Simulation summary

Task: estimate the r²SCAN+rVV10 result for a 4-atom Bi cluster on bare CoSi2(111), ending in a Si-Co-Si trilayer (lowest heaped or upright form).
Answer: shortest Bi-Bi distance within the cluster 3.09 Å, shortest distance to a surface Co atom 2.71 Å, net Bader charge on the cluster 0.51 e, net Hirshfeld spin moment on the cluster 0.0 μB and adhesion energy against the free cluster frozen in this shape (positive if bound) 8.59 eV

Q: What does HSE06+D3(BJ) give for an O vacancy near the a-Al₂O₃/monolayer-WSe₂ interface (5.8 Å into the amorphous Al2O3 from interface 1, at a site bonded to 4 Al) (remark: one site in one model; one charge is only metastable; an unsure charge correction; a lower structure may be missing; this method missed its lab check; includes rebonding)?
A: The mass-weighted displacement ΔQ between the charge states (+2/0) is 11.7 amu^½ Å.

Task: estimate the transition-state theory on r²SCAN+rVV10 result for a single Zn adatom at an A step (with a square microfacet) of Zn(0001) (remark: this method missed its lab check on barriers; the prefactor is assumed, and may be tenfold off; only a scale, as the barrier is under 3 kT).
Answer: rate per path of descending the step by a hop (250 °C) 8.7e+10 s⁻¹ and rate per path of descending the step by a hop (400 °C) 1.4e+11 s⁻¹

Task: estimate the HISS result for a regular Ge-O bond near the interface of HfO2 on Ge(001) (0.0 Å into the Ge from interface 1, the upper (001) face of Ge against HfO2, total charge 0, reaction: Ge-O + H2 → Ge-H + H-O) (remark: one path at one site in one model; the bonds that change differ from those named; an end point may not be fully relaxed; the path dips below its end; not checked against measurements).
Answer: energy of the final state relative to the neutral site alone and H2 in the gas 0.24 eV

Task: estimate the r²SCAN+rVV10 result for the reaction O-H* + GaMe3 → O-GaMe2* + CH4 (first ligand exchange) on monoclinic HfO₂(-111), hydroxylated with 2.3 nm⁻² terminal OH, 2.3 nm⁻² bridging OH and 2.3 nm⁻² H₂O (1.31 nm² cell) (remark: not checked against measurements; other bonds change too).
Answer: adsorption energy before reaction (negative if bound) -1.10 eV

Q: What does r²SCAN+rVV10 give for a 5-atom copper cluster adsorbed on the (2×1)-reconstructed Si(100) surface passivated by one OH and one H per dimer, with all OH aligned on one side of the row (remark: this method missed its lab check; reactions weren't searched for, so a lower one may exist)?
A: The energy of a form that breaks surface bonds, relative to the lowest intact form is -1.39 eV.

Task: estimate the HSE06 result for the Y_Zr-Y_Zr associate in monoclinic ZrO₂ (space group #14) (in its lowest form at each charge) (remark: the pair may not be bound; its two charges lie on unlike sites or axes; not checked against measurements).
Answer: transition level above the valence band top at a hydrostatic volume change of -1.5% (0/-2) 1.183 eV, transition level above the valence band top at a hydrostatic volume change of +1.5% (0/-2) 1.152 eV, transition level above the valence band top at -2% biaxial strain in the (001) plane (0/-2) 1.233 eV, transition level above the valence band top at +2% biaxial strain in the (001) plane (0/-2) 1.167 eV, transition level above the valence band top at -1% strain under uniaxial stress along [100] (0/-2) 1.180 eV and transition level above the valence band top at +1% strain under uniaxial stress along [100] (0/-2) 1.153 eV

Task: estimate the r²SCAN result for an O atom (bonded to 3 Ga; 3.46 Å from the defect) (the higher in coupling of 2 such) at an O vacancy (charge +2; the missing O was bonded to 3 Ga; nearest metals Ga at 1.6 Å, Ga at 2.0 Å, Ga at 2.1 Å, Ga at 3.6 Å and Ga at 3.6 Å) in amorphous Ga2O3 (remark: such values missed their lab check; a learned potential made the glass; includes a lasting rearrangement of the glass).
Answer: quadrupole coupling C_Q of ¹⁷O 6.42 MHz and field-gradient asymmetry η 0.32

Task: estimate the DD-r²SCAN result for the Mg_Ti-Y_Ti associate in anatase TiO₂ (space group #141) (in its lowest form at each charge) (remark: the pair may not be bound; not checked against measurements).
Answer: lowest principal value of the elastic dipole (positive if it expands the crystal) (charge -3, Fermi level at the valence band top) 19.8 eV, middle principal value of the elastic dipole (positive if it expands the crystal) (charge -3, Fermi level at the valence band top) 32.6 eV and highest principal value of the elastic dipole (positive if it expands the crystal) (charge -3, Fermi level at the valence band top) 34.4 eV

Q: What does transition-state theory on rev-vdW-DF2//r²SCAN+rVV10 give for the reaction Te (adatom) + As (top layer) → Te (top layer) + As (adatom) (an adatom's exchange into the top layer) on clean AlAs (110) facet (1.36 nm² cell) (remark: not checked against measurements)?
A: The log10 of the rate constant of crossing the barrier in s⁻¹ (400 °C) is 6.9, the log10 of the rate constant of crossing the barrier in s⁻¹ (550 °C) is 7.9 and the log10 of the rate constant of crossing the barrier in s⁻¹ (700 °C) is 8.7.

Task: estimate the r²SCAN result for the P_N-P_N associate in wurtzite GaN (space group #186) (charge 0, Cs symmetry, local vibrational mode: the 3rd highest of 4, in a phonon gap).
Answer: share of the mode's kinetic energy (on the defect's P) 0.72, share of the mode's kinetic energy (on a Ga 2.20 Å from the defect's P) 0.13, share of the mode's kinetic energy (on a Ga 2.21 Å from the defect's P) 0.07, share of the mode's kinetic energy (on a nearby P) 0.02 and angle of the motion from the c axis (for the defect's P) 46 degrees

Q: What does HSE06 (partly with r²SCAN force constants) + T-matrix and Boltzmann transport give for Ag on Zn's site in ZnInGaO4 (space group R3m) (ordered model, charge +1, no free-carrier scattering, 1e20 defects/cm³) (remark: the same calculation in r2SCAN missed its lab check on dopants that give free carriers; the real, disordered material conducts heat much less well)?
A: The mean phonon-defect scattering rate from the mass change alone (0.5 THz) is 0.0022 ns⁻¹, the mean phonon-defect scattering rate from the mass change alone (1 THz) is 0.040 ns⁻¹, the mean phonon-defect scattering rate from the mass change alone (1.5 THz) is 0.27 ns⁻¹, the mean phonon-defect scattering rate from the mass change alone (2 THz) is 1.3 ns⁻¹, the mean phonon-defect scattering rate from the mass change alone (3 THz) is 15 ns⁻¹ and the mean phonon-defect scattering rate from the mass change alone (4 THz) is 32 ns⁻¹.

Q: What does r²SCAN give for C on O's site next to a vacancy of O in α-quartz SiO2 (space group P3221) (net spin 2 μB at charge 0 and 1 μB at charge -1) (remark: the spin is unsure)?
A: The mass-weighted displacement ΔQ between the charge states (0/-1) is 1.53 amu^½ Å and the largest displacement of an atom between the charge states (0/-1) is 0.11 Å.

Q: What does r²SCAN give for Ca_Zn at the (111) intrinsic stacking fault in cubic ZnS (space group #216) (charge 0) (remark: not checked against measurements)?
A: The segregation energy (on the site nearest the fault plane, negative if bound) is -0.094 eV and the change in the fault energy per 1% of sites (estimated for a dilute random solution) is -2.0 mJ/m².

Q: What does HSE06 (relaxed in HSE06) give for interstitial O in amorphous Ga-Zn oxide (Ga:Zn = 1:2) (at a site where it rests at charge 0 as a peroxide ion, with O bonded to Zn at 1.96 Å, Ga at 1.98 Å, and O bonded to Ga at 1.89 Å, Zn at 2.08 Å, Fermi level at the conduction band minimum, against ½O2) (remark: a learned potential made the glass; not checked against measurements, and a related check on crystals missed; one site in one model)?
A: The formation energy (charge 0) is 1.15 eV, the formation energy (charge -1) is -0.55 eV and the formation energy (charge -2) is -2.17 eV.

Task: estimate the PBEsol + Landauer transport result for Mo at the Σ3 (112)[1-10] symmetric tilt grain boundary in fcc Cu (substituting for Cu, 6.39 solute atoms per nm²) (remark: the same calculation in r2SCAN missed its lab check on pure metals' clean boundaries; may not be converged).
Answer: specific resistance added to the clean boundary's 0.849 fΩ m², specific resistance 0.953 fΩ m², mean electron reflection probability 51.8 % and Landauer conductance per area 0.5439 ×10¹⁵ S/m²

Task: estimate the harmonic transition-state theory on r²SCAN+rVV10//rev-vdW-DF2 result for the reaction IrCp(CO)2* → Ir(cyclo[CCHCHCHCH])(CO)2* + H* on Ir(211) precovered with 5.5 H per nm² (1.82 nm² cell) (remark: the same calculation in rev-vdW-DF2 missed its lab check on clean surfaces' barriers; may be too fast, as any rise to the separated fragments isn't counted).
Answer: log10 of the reaction probability per collision from the gas (300 °C, if the layer doesn't block it) 0.0

Task: estimate the binary-encounter-Bethe (BEB) theory on G0W0 levels//ωB97X-D3(BJ) result for gaseous B(SH)3 (name: tris(sulfanyl)borane) (remark: not checked against measurements).
Answer: total electron-impact ionization cross section at 10 eV 0.0192 Å², total electron-impact ionization cross section at 12 eV 0.739 Å², total electron-impact ionization cross section at 15 eV 2.89 Å², total electron-impact ionization cross section at 20 eV 6.47 Å², total electron-impact ionization cross section at 30 eV 11.0 Å² and total electron-impact ionization cross section at 50 eV 14.1 Å²

Task: estimate the HISS result for an O vacancy with added H near the interface of amorphous La2O3 on amorphous SiO2 (0.3 Å into the amorphous SiO2 from interface 1) (remark: one site in one model; not checked against measurements).
Answer: passivation reaction energy (negative if exothermic) exchanging atoms with H2 molecules (Fermi level at mid-gap of amorphous La2O3) -1.37 eV

Task: estimate the r²SCAN result for Ag dopant on the Ge lattice site at the Shockley partial with 90° between its line and Burgers vector in cubic Ge (space group #227) (Burgers vector 1/6⟨112⟩, line along ⟨110⟩, glide plane (111), core structure: glide set, with the single-period reconstruction, one defect per 16.1 Å of line) (remark: this method missed its lab check in Si).
Answer: binding energy to the dislocation (positive if they attract, charge -1) 1.36 eV and binding energy to the dislocation (positive if they attract, charge 0) 1.35 eV

Task: estimate the r²SCAN+rVV10 on r²SCAN geometries result for an extra Rh atom in organosilicate glass (SiCOH) with one methyl group to three Si (charge +1, Fermi level at mid-gap, mean over cells' lowest sites) (remark: not checked against measurements; the glass is a bond-switching model).
Answer: solution energy (against bulk Rh) 3.77 eV and solution energy (against a free Rh atom) -2.01 eV

Task: estimate the PBE0-D3(BJ)/SMD//B3LYP-D4 result for Si–O bond cleavage in Si(OSiH₃)F₂-OSiH₃ (a cluster model of SiO₂) by H₃PO₄ in aqueous solution (3 further explicit waters, etchant at 1 mol/L, associative path) (remark: this method missed its lab check).
Answer: Gibbs energy of the first intermediate relative to the separated reactants (adduct, 25 °C) 27.5 kJ/mol, Gibbs energy of the second transition state relative to the separated reactants (H transfer, 25 °C) 47.4 kJ/mol, Gibbs energy of the second intermediate relative to the separated reactants (adduct, 25 °C) 49.8 kJ/mol and Gibbs energy of the third intermediate relative to the separated reactants (adduct, 25 °C) 54.8 kJ/mol

Q: What does HSE06 on r²SCAN geometries give for an O atom (neighbours Ga at 1.84 Å (which has 4 O), Zn at 1.99 Å (3 O), Ga at 2.17 Å (5 O), Zn at 2.24 Å (3 O); 2.89 Å from the defect) at an O vacancy holding one H (charge -1; as H on metal; the missing O was bonded to 1 Ga and 2 Zn; nearest metals Ga at 1.7 Å, Zn at 2.0 Å, Zn at 2.3 Å, Zn at 2.8 Å and Ga at 3.6 Å) in a-Ga-Zn-O (cation ratio Ga:Zn = 1:1) (remark: such values missed their lab check; a learned potential made the glass; it may ionize in a larger cell; metals trap two of the electrons; the sign means little, as η is near 1)?
A: The quadrupole coupling C_Q of ¹⁷O is -2.12 MHz and the field-gradient asymmetry η is 0.90.

Q: What does HSE06 on r²SCAN+rVV10 geometries give for antipolar orthorhombic (Pbca) ZrO2 with Be on 3.12% of the cation sites and compensating vacancies on 1.56% of the O sites (clamped to the polar phase's (001) plane at -2% biaxial strain, in its own lowest orientation, one quasi-random Zr31BeO63 cell) (remark: not checked against measurements)?
A: The energy relative to the polar Pca21 film is -32.1 meV per formula unit.

Q: What does collision-limit rate theory on ωB97M-V//ωB97X-D3(BJ) give for the exchange reaction WH₂Br₃(g) + BH₃(g) → WH₃Br₂(g) + BH₂Br(g) (remark: not checked against measurements; no saddle was found, and the real rate may be far lower; strong spin-orbit coupling is left out)?
A: The log10 of an upper bound on the rate constant in cm³ molecule⁻¹ s⁻¹ (100 °C, high-pressure limit) is -12.2, the log10 of an upper bound on the rate constant in cm³ molecule⁻¹ s⁻¹ (200 °C, high-pressure limit) is -11.4, the log10 of an upper bound on the rate constant in cm³ molecule⁻¹ s⁻¹ (300 °C, high-pressure limit) is -10.8 and the log10 of an upper bound on the rate constant in cm³ molecule⁻¹ s⁻¹ (400 °C, high-pressure limit) is -10.4.

Task: estimate the RPBE result for a lone Os ad-atom on Rh(110) (remark: the same calculation in r2SCAN+rVV10 missed its lab check on metal adatoms; functionals disagree on its spin).
Answer: adsorption energy from the free atom (negative if bound) -5.834 eV

Task: estimate the LC-ωPBE-D3(BJ)/SMD//B3LYP-D4 result for the aqueous cleavage of the Si-N bond of SiF3-N(SiH3)2 (a cluster model of silicon nitride) by water (2 further explicit waters, in pure water, associative path) (remark: this method missed its lab check; the change with temperature is unreliable; ωB97M-V's Si-N barriers are far below those from measured etch rates).
Answer: log10 of the Eyring rate per bond in s⁻¹ (80 °C, in pure water) 4.8 and log10 of the Eyring rate per bond in s⁻¹ (160 °C, in pure water) 4.6

Task: estimate the HSE06 result for Al on La's site next to N on O's site in hexagonal La2O3 (space group P-3m1) (charge 0, spin 1/2, on the O site with 6 La at a mean 2.73 Å, about Cs symmetry, nucleus: La with 6 O at 2.36 to 2.85 Å and 1 N at 2.75 Å, 2.75 Å from the atom with the most spin, mean of 2 alike) (remark: this charge is never the stable one; the isotropic part lacks core polarization).
Answer: isotropic ¹³⁹La hyperfine coupling a -16.1 MHz and axial ¹³⁹La hyperfine coupling b (A∥ = a + 2b) -1.56 MHz

Task: estimate the r²SCAN+rVV10 result for an antiparallel bilayer of CdCl2 on HfSe2 in AbC AcB stacking (sites lettered from the bottom, anions in capitals, strained to a common lattice) (remark: not checked against measurements).
Answer: calculated band gap 1.01 eV

Task: estimate the PBE0-D3(BJ)//ωB97X-D3(BJ) result for the protonolysis reaction InH₂F(g) + H₂(g) → InH₃(g) + HF(g) (remark: the same calculation in ωB97M-V missed its lab check on activation energies).
Answer: activation enthalpy at 298 K (from separated reactants, singlet path) 66.1 kJ/mol

Task: estimate the HSE06 result for the Si_Al-Si_Al associate in α-Al₂O₃ (charge -1, spin 1/2, about C3 symmetry, nucleus: O with 1 Si at 1.79 Å and 3 Al at 1.85 to 2.03 Å, 1.79 Å from the atom with the most spin, mean of 3 alike) (remark: this charge is never the stable one).
Answer: principal ¹⁷O hyperfine value (smallest in size) -57.3 MHz, principal ¹⁷O hyperfine value (middle in size) -58.0 MHz, principal ¹⁷O hyperfine value (largest in size) -91.5 MHz and core-polarization part of the isotropic ¹⁷O hyperfine coupling 7.96 MHz

Q: What does LAK on r²SCAN geometries give for an O atom (bonded to 3 In; 3.26 Å from the defect) at an O vacancy holding one H (charge +1; as H on metal; the missing O was bonded to 1 In, 1 Ga and 1 Zn; nearest metals Ga at 1.8 Å, Zn at 2.0 Å, In at 2.2 Å, In at 3.3 Å and In at 3.7 Å) in amorphous InGaZnO_x (In/Ga/Zn molar ratio 10/1/1) (remark: such values missed their lab check; a learned potential made the glass; the structure isn't a minimum in HSE06)?
A: The quadrupole coupling C_Q of ¹⁷O is 2.14 MHz.